Computed values

wurtzite GaN with Li on 12.5% of the cation sites and Ta on 12.5% of the cation sites, stress-free, one quasi-random Ga36Li6Ta6N48 cell by r2SCAN+rVV10 => average internal structural parameter u 0.3940
amorphous In-Zn oxide (In:Zn = 5:1), O atom (bonded to 3 In at 2.06 to 2.13 Å), defect-free, quenched sample 6 by r2SCAN with semicore states (remark: such values missed their lab check; a learned potential made the glass) => oxygen-17 quadrupolar coupling C_Q 3.84 MHz
HfO2 on (001) silicon, O atom (bonded to 3 Hf at 2.08 to 2.12 Å; 3.1 Å from the defect's centre; 2.4 Å into the amorphous HfO2 from the interface) at a Si dangling bond (backed by three Si) with added F (charge 0; 0.1 Å into the amorphous HfO2 from the interface) in a stack by HSE06 ΔSCF (remark: atoms' shifts narrowly missed their lab check; one small model of the interface) => O 1s BE shift (reference: mean peak position inside the amorphous HfO2, defect absent) -0.11 eV
aqueous [Cd(C6H4O2)2(H2O)2]²⁻, distorted trigonal bipyramidal, singlet, ligand bound by 3 phenolic O; ligand, in any protonation state: catecholate by ωB97M-V/SMD//B3LYP-D4 with no outer waters => lowest Wiberg bond order from Cd to the ligand's phenolic O 0.16, highest Wiberg bond order from Cd to the ligand's phenolic O 0.18, Cd–OH2 Wiberg bond index 0.08